{"compound": "Zr3IrRhAuZn3", "space_group": "P3", "system": "neutral Zn vacancy, 27-atom cell", "method": "DFT-LDA", "N(E) within ~0.4 eV of EF [states/eV per atom]": 0.609}
{"compound": "MgRhSb", "space_group": "F-43m", "method": "r2SCAN+D3(BJ)", "N(E) within ~0.4 eV of EF [states/eV per atom]": 0.556}
{"compound": "D019 MoIr3(0001) surface", "system": "6.6 Å film", "method": "GGA-PBEsol", "specific surface energy [J/m^2]": 2.86}
{"compound": "Fr2SnI4", "system": "(100)-oriented film, about 9 Å thick (on the ordered crystal's own axes), with Br for the outermost I", "method": "HSE06 hybrid DFT", "electron affinity χ [eV]": 3.02}
{"compound": "Ru4Rh3Ni", "space_group": "P-6m2", "method": "DFT-LDA", "N(E) within ~0.4 eV of EF [states/eV per atom]": 1.179}
{"compound": "MnFe2Ni3(010) surface", "space_group": "Amm2", "system": "3.4 Å film", "method": "r2SCAN meta-GGA", "magnetic moment [Bohr magnetons per atom]": 2.14}
{"compound": "CsNa2Bi", "space_group": "P-3m1", "system": "neutral Na vacancy (6-fold site), 32-atom cell, from the pure elements", "method": "PET-OMat-S (machine-learned potential)", "formation enthalpy [eV]": 1.02}
{"compound": "CdIn4P4Se", "space_group": "R3m", "system": "(11-20) surface, 8.4 Å film", "method": "PET-OMat-S (machine-learned potential)", "specific surface energy [J/m^2]": 0.50}
{"compound": "PbBiO2F", "space_group": "P21/m", "method": "r2SCAN+rVV10", "E_f [eV/atom]": -1.69}
{"compound": "Sc4RhPd3", "space_group": "P4/mmm", "system": "In substituting for Pd (next to 6 Pd and 8 Sc), 1 in 12", "method": "MACE-MPA-0 (machine-learned potential)", "substitution energy E_sub [eV]": 1.19}
{"compound": "CdBe2S3", "space_group": "Cc", "method": "HSE06 hybrid DFT", "calculated bandgap energy [eV]": 4.00}
{"compound": "Ca6MgGa", "space_group": "C2/m", "system": "Al-on-Ga substitution, 1 in 4", "method": "GGA-PBEsol", "unit-cell parameter a [Å]": 7.574, "lattice parameter b [Å]": 7.578, "c-axis length [Å]": 10.06, "⟨dNN⟩ (dopant site, 8-fold coordination) [Å]": 3.291, "relative change in volume per atom [%]": 0.306}
{"compound": "TiSn3S8", "space_group": "R-3m", "system": "neutral S vacancy (next to 2 Sn and 1 Ti), 24-atom cell", "method": "r2SCAN meta-GGA", "average nearest-neighbor outward relaxation at the defect site [Å]": 0.158, "displacement d_max of the most displaced host atom [Å]": 0.500}
{"compound": "V5Ru6Zn(010) surface", "space_group": "Cmmm", "system": "18.9 Å film", "method": "HISS", "calculated bandgap energy [eV]": 0.00}
{"compound": "β′-Mg9Si5", "system": "Au-on-Mg substitution (4-fold site), 1 in 18", "method": "r2SCAN meta-GGA", "substitution energy E_sub [eV]": -0.08}
{"compound": "Rh2NiGa3", "space_group": "P4/mmm", "system": "neutral Rh antisite on the Ni site, 24-atom cell, from the pure elements", "method": "MACE-MPA-0 (machine-learned potential)", "formation enthalpy [eV]": -0.59}